Simulation summary

Crystal; Space group; System; Functional; Remark; C 1s binding energy shift relative to defect-free bulk in the initial-state approximation (single atom 1.1 Å from the defect centre) [eV]; ΔEB(C 1s) relative to the perfect crystal (initial state, mean of 2 atoms 2.4 Å from the defect centre) [eV]; ΔEB(C 1s) relative to the perfect crystal (initial state, mean of 2 atoms 2.5 Å from the defect centre) [eV]; ΔEB(Si 2p) relative to the perfect crystal (initial state, mean of 4 atoms 2.7 Å from the defect centre) [eV]; C 1s binding energy shift relative to defect-free bulk in the initial-state approximation (single atom 3.2 Å from the defect centre) [eV]; Initial-state C 1s BE shift vs. pristine bulk (one atom at 3.4 Å from the defect center, lower-valued of 2 distinct environments there) [eV]
4H-SiC; P63mc; P on Si's site next to Ti on Si's site, 4H polytype, charge +1, on the Si site with 4 C at 1.88 to 1.89 Å; DFT (r2SCAN); such values missed their lab check; 0.73; 1.21; 0.09; 0.49; 1.11; 0.00